DFT-LDA gives Y3Mg4Al2 [C2/m, no. 12] an E_f of -0.22 eV atom⁻¹.
OFR2 predicts that Zr4P [Pm-3m, no. 221] has an E_f of -0.32 eV atom⁻¹.
DFT-LDA predicts that AuNiIn2 [P3m1] (remark: doubtful: it includes the strain energy of another functional's geometry) has an E_f of 0.10 eV atom⁻¹.
r2SCAN meta-GGA predicts that Na2AgCl [Cmcm, no. 63] has an E_f of -0.96 eV atom⁻¹.
rev-vdW-DF2 gives MoSn3S4Se4 [P3m1, no. 156] an E_f of -0.38 eV atom⁻¹.
AM05 predicts that RbK4CuAs2 [R-3m, no. 166] (remark: doubtful: it includes the strain energy of another functional's geometry) has an E_f of -0.34 eV atom⁻¹.
PET-OMat-S (machine-learned potential) gives Sc2Pb3Ge [Pm, no. 6] an E_f of -0.26 eV atom⁻¹.
r2SCAN meta-GGA predicts that nickel digermanide [C2/m, no. 12] has an E_f of -0.04 eV atom⁻¹.
DFT-LDA gives TaIrO4 [Pmn21, no. 31] (remark: doubtful: it includes the strain energy of another functional's geometry) an E_f of -2.10 eV atom⁻¹.
rMS-RPBEl gives V3Pt [Pm-3m, no. 221] an E_f of -0.31 eV atom⁻¹.
DFT-LDA predicts that Sr2PdH4 [I4/mmm, no. 139] (remark: doubtful: it includes the strain energy of another functional's geometry) has an E_f of -0.64 eV atom⁻¹.
WC gives ScRhPtSn [I-4m2] (remark: doubtful: it includes the strain energy of another functional's geometry) an E_f of -0.89 eV atom⁻¹.